Calculated properties

r2SCAN run on AcNa3O3 [Pm-3m, no. 221] finished: electric field gradient Vzz at Na = 3.16 ×10²¹ V/m², Na quadrupolar asymmetry parameter ηQ = 0.00, magnitude of e²qQ/h at the Na site = 7.95 MHz, highest zero-field quadrupole resonance frequency of the Na nuclei = 3.97 MHz, electric field gradient Vzz at Ac = 0.00 ×10²¹ V/m², electric field gradient Vzz at O = -6.07 ×10²¹ V/m²